formula  space group  case  method  remark  result
Zr3Ge3N8  Imm2  neutral N vacancy (next to 3 Ge and 1 Zr), 28-atom cell, from the pure elements  HSE06  doubtful: it includes the strain energy of another functional's geometry  E$_f$ 1.7 eV
Ag3NbS2Se2  Cmm2  -  DD-r²SCANH  -  calculated widest gap in the density of states around E$_F$ 2.845 eV; calculated electronic gap between occupied and empty levels 2.845 eV
rhombohedral Mg$_2$STe  R3m  neutral missing Te atom (v$_{\mathrm{Te}}$), calculated in a cell of 64 atoms  HSE06  -  calculated widest gap in the density of states around E$_F$ 2.118 eV; calculated electronic gap between occupied and empty levels 2.118 eV
tetragonal Ca$_5$Sr$_4$Ba$_4$(101)  I4/m  5.5 Å thick  SOGGA  -  calculated bandgap 0.0 eV
rhombohedral HfPbSc$_2$O$_6$  R3  neutral antisite Hf on the Pb sublattice (Hf$_{\mathrm{Pb}}$), pure-element reservoirs, 40-atom supercell  r2SCAN  -  E$_f$ -1.2 eV
orthorhombic Ga$_3$InP$_2$As$_2$  Pmm2  neutral missing As atom (v$_{\mathrm{As}}$) (next to 4 Ga), calculated in a cell of 32 atoms  HSE06  -  calculated widest gap in the density of states around E$_F$ 0.548 eV; calculated electronic gap between occupied and empty levels 0.000 eV
rhombohedral Al$_3$VZr$_2$  R$\bar{3}$m  neutral antisite vanadium on the Al sublattice, calculated in a cell of 24 atoms  LDA  -  DOS within ~0.4 eV of E$_F$ 0.947 states/eV per atom
YNi2Zn  Pmma  (001) surface, 6.5 Å film  HSE06  -  calculated bandgap 0.0 eV